DFT results

Q: What does HISS give for O vacancy with added Se near the amorphous SiO$_{2}$/amorphous InGaZnO$_{4}$ interface (1.3 Å into the amorphous InGaZnO4 from interface 1) (remark: one site in one model; includes a wider rearrangement of the stack; an unsure charge correction; the same calculation in HSE06 missed its lab check)?
A: The +4/+2 trap level above the valence band edge of amorphous InGaZnO$_{4}$ is 2.44 eV and the +4/0 trap level above the valence band edge of amorphous InGaZnO$_{4}$ is 2.52 eV.

Task: estimate the DFT-HSE06 result for carbon substituting for oxygen together with added hydrogen near the amorphous Al$_{2}$O$_{3}$/amorphous InGaZnO$_{4}$ interface (1.2 Å into the amorphous InGaZnO4 from interface 1) (remark: one site in one model; the glass itself may hold the carrier; the passivant doesn't stay bonded at the defect; includes a wider rearrangement of the stack; an unsure charge correction; its depth differs with its charge; this method missed its lab check).
Answer: +7/+5 trap level above the valence band edge of amorphous InGaZnO$_{4}$ 2.18 eV